Simulation summary

When the interface of Ge with Si₁₋ₓGeₓ (x = 0.8125) grown on Si₀.₁₈₇₅Ge₀.₈₁₂₅(001) is calculated with HSE06 + spin-orbit coupling, the CBM of the second layer relative to the first layer is 0.0233 eV, the VBM of the first layer relative to the second layer is 0.193 eV, the theoretical band gap of the first layer is 0.710 eV and the theoretical band gap of the second layer is 0.926 eV.

We ran HSE06 + spin-orbit coupling on the interface of InₓGa₁₋ₓAs (x = 0.9375) with InP grown on AlAs₀.₃₇₅Sb₀.₆₂₅(001) and found that its CBM of the second layer relative to the first layer is 0.466 eV, its VBM of the first layer relative to the second layer is 0.417 eV, its theoretical band gap of the first layer is 0.334 eV and its theoretical band gap of the second layer is 1.22 eV.

We ran HSE06 + spin-orbit coupling on In0.3125Ga0.6875As0.375Sb0.625/Al0.75Ga0.25Sb on InAs(001) and found that its CBM of the second layer relative to the first layer is 0.824 eV, its VBM of the first layer relative to the second layer is 0.181 eV, its theoretical band gap of the first layer is 0.308 eV and its theoretical band gap of the second layer is 1.31 eV.

We ran HSE06 + spin-orbit coupling on the interface of In₀.₅₆₂₅Ga₀.₄₃₇₅As₀.₈₇₅P₀.₁₂₅ with InAs₁₋ₓPₓ (x = 0.5) grown on InP(001) and found that its CBM of the second layer relative to the first layer is 0.0352 eV, its VBM of the first layer relative to the second layer is 0.0918 eV, its theoretical band gap of the first layer is 0.707 eV and its theoretical band gap of the second layer is 0.834 eV.

We ran HSE06 + spin-orbit coupling on In0.1875Ga0.8125Sb/Al0.25Ga0.75As0.375Sb0.625 on AlAs0.25Sb0.75(001) and found that its CBM of the second layer relative to the first layer is -0.0719 eV, its VBM of the first layer relative to the second layer is 0.356 eV, its theoretical band gap of the first layer is 0.468 eV and its theoretical band gap of the second layer is 0.752 eV.

When the interface of AlP with AlₓGa₁₋ₓAs (x = 0.3125) grown on GaAs(001) is calculated with HSE06 + spin-orbit coupling, the CBM of the second layer relative to the first layer is 0.585 eV, the VBM of the first layer relative to the second layer is -0.753 eV, the theoretical band gap of the first layer is 1.89 eV and the theoretical band gap of the second layer is 1.72 eV.

We ran HSE06 + spin-orbit coupling on In0.25Ga0.75As0.3125P0.6875/In0.375Al0.625P on GaAs(001) and found that its CBM of the second layer relative to the first layer is -0.0908 eV, its VBM of the first layer relative to the second layer is 0.524 eV, its theoretical band gap of the first layer is 1.71 eV and its theoretical band gap of the second layer is 2.14 eV.

We ran HSE06 + spin-orbit coupling on the interface of Al₀.₁₈₇₅Ga₀.₈₁₂₅P₀.₈₇₅Sb₀.₁₂₅ with AlP grown on GaAs(001) and found that its CBM of the second layer relative to the first layer is -0.412 eV, its VBM of the first layer relative to the second layer is 0.723 eV, its theoretical band gap of the first layer is 1.58 eV and its theoretical band gap of the second layer is 1.89 eV.

When the interface of In₀.₃₁₂₅Ga₀.₆₈₇₅As₀.₁₂₅Sb₀.₈₇₅ with In₀.₂₅Al₀.₇₅As₀.₆₂₅Sb₀.₃₇₅ grown on GaSb(001) is calculated with HSE06 + spin-orbit coupling, the CBM of the second layer relative to the first layer is 0.387 eV, the VBM of the first layer relative to the second layer is 0.507 eV, the theoretical band gap of the first layer is 0.333 eV and the theoretical band gap of the second layer is 1.23 eV.

When Si0.25Ge0.75/Si0.78125Ge0.21875 on Si(001) is calculated with HSE06 + spin-orbit coupling, the CBM of the second layer relative to the first layer is -0.208 eV, the VBM of the first layer relative to the second layer is 0.556 eV, the theoretical band gap of the first layer is 0.608 eV and the theoretical band gap of the second layer is 0.956 eV.

When In0.125Ga0.875Sb/In0.5625Al0.4375As on GaSb(001) is calculated with HSE06 + spin-orbit coupling, the CBM of the second layer relative to the first layer is -0.293 eV, the VBM of the first layer relative to the second layer is 0.727 eV, the theoretical band gap of the first layer is 0.453 eV and the theoretical band gap of the second layer is 0.887 eV.

We ran HSE06 + spin-orbit coupling on the interface of In₀.₄₃₇₅Al₀.₅Ga₀.₀₆₂₅As with GaAs₁₋ₓSbₓ (x = 0.9375) grown on InP(001) and found that its CBM of the second layer relative to the first layer is 0.378 eV, its VBM of the first layer relative to the second layer is -1.09 eV, its theoretical band gap of the first layer is 1.40 eV and its theoretical band gap of the second layer is 0.688 eV.

We ran HSE06 + spin-orbit coupling on CdSe/Cd0.3125Mg0.6875Se on Zn0.375Cd0.625Se(001) and found that its CBM of the second layer relative to the first layer is 0.835 eV, its VBM of the first layer relative to the second layer is 0.536 eV, its theoretical band gap of the first layer is 1.33 eV and its theoretical band gap of the second layer is 2.70 eV.

When the interface of InAs with AlAs₁₋ₓSbₓ (x = 0.9375) grown on GaSb(110) is calculated with HSE06 + spin-orbit coupling, the CBM of the second layer relative to the first layer is 1.41 eV, the VBM of the first layer relative to the second layer is -0.184 eV, the theoretical band gap of the first layer is 0.253 eV and the theoretical band gap of the second layer is 1.48 eV.

When the interface of GaSb with InₓAl₁₋ₓAs (x = 0.5625) grown on In₀.₅₆₂₅Ga₀.₄₃₇₅As(001) is calculated with HSE06 + spin-orbit coupling, the CBM of the second layer relative to the first layer is -0.459 eV, the VBM of the first layer relative to the second layer is 1.09 eV, the theoretical band gap of the first layer is 0.655 eV and the theoretical band gap of the second layer is 1.29 eV.

When the interface of GaAs₁₋ₓSbₓ (x = 0.5) with InₓAl₁₋ₓAs (x = 0.5625) grown on InP(001) is calculated with HSE06 + spin-orbit coupling, the CBM of the second layer relative to the first layer is -0.0621 eV, the VBM of the first layer relative to the second layer is 0.614 eV, the theoretical band gap of the first layer is 0.741 eV and the theoretical band gap of the second layer is 1.29 eV.